First-principles data

| Compound | Symmetry | Theory | Remark | Result |
|---|---|---|---|---|
| C1 Ca1 O3 | P-1, triclinic | DFT (r2SCAN) | has imaginary modes | most imaginary phonon frequency -28 cm-1; highest phonon frequency 1620 cm-1; highest longitudinal phonon frequency at gamma 1620 cm-1 |
| Ag5 La1 Te4 | Immm, orthorhombic | r2SCAN+rVV10 | has imaginary modes | most imaginary phonon frequency -23 cm-1 |
| Ca2 N4 W1 Zn1 | Pmn2<sub>1</sub>, orthorhombic | DFT (r2SCAN) | has imaginary modes | most imaginary phonon frequency -18 cm-1; highest phonon frequency 926 cm-1; highest longitudinal phonon frequency at gamma 925 cm-1 |
| β-NH<sub>4</sub>LiSO<sub>4</sub> | Pna2<sub>1</sub>, orthorhombic | DFT (r2SCAN) | has imaginary modes | most imaginary phonon frequency -62 cm-1; highest phonon frequency 3472 cm-1; highest longitudinal phonon frequency at gamma 3472 cm-1 |
| cubic vacancy-ordered double perovskite Rb<sub>2</sub>TeI<sub>6</sub> | - | r2SCAN+rVV10 | has imaginary modes | most imaginary phonon frequency -23 cm-1; highest phonon frequency 185 cm-1; highest longitudinal phonon frequency at gamma 183 cm-1 |
| BaCo<sub>2</sub>(PO<sub>4</sub>)<sub>2</sub>·H<sub>2</sub>O | C2, monoclinic | r2SCAN+U | has imaginary modes | most imaginary phonon frequency -187 cm-1; highest phonon frequency 3683 cm-1; highest longitudinal phonon frequency at gamma 3683 cm-1 |
| VO2 | C2/m | r2SCAN+U | has imaginary modes | most imaginary phonon frequency -562 cm-1; highest phonon frequency 869 cm-1 |
| Co2Ta9S6 | P-62m | DFT (r2SCAN) | has imaginary modes | most imaginary phonon frequency -12 cm-1; highest phonon frequency 430 cm-1 |
| F2 O2 W1 | Pmc2<sub>1</sub>, orthorhombic | r2SCAN+rVV10 | has imaginary modes | most imaginary phonon frequency -47 cm-1; highest phonon frequency 1079 cm-1 |
| Ag1 In1 Mo1 O5 | C2/c, monoclinic | DFT (r2SCAN) | has imaginary modes | most imaginary phonon frequency -89 cm-1; highest phonon frequency 916 cm-1 |
| Ag1 Al1 S2 | R3m, rhombohedral | DFT (r2SCAN) | has imaginary modes | most imaginary phonon frequency -28 cm-1; highest phonon frequency 484 cm-1; highest longitudinal phonon frequency at gamma 484 cm-1 |
| Hf1 O7 Ru1 Sr3 | I4mm, tetragonal | DFT (r2SCAN) | has imaginary modes | most imaginary phonon frequency -173 cm-1 |